First-principles data

Crystal & Space group & Functional & Elastic shear modulus [GPa] & Elastic modulus (E) [GPa] & measured \\
\hline
Sc6Ni2Si & Immm, #71 & r²SCAN & 36 & 95 & - \\
yttrium tetraboride & P4/mbm, #127 & r²SCAN & 149 & 352 & Young's modulus 350 GPa \\
delafossite CuCoO2 & R-3m & r²SCAN & 78 & 207 & - \\
Nd2Mg & Cmcm & r²SCAN & 20 & 51 & - \\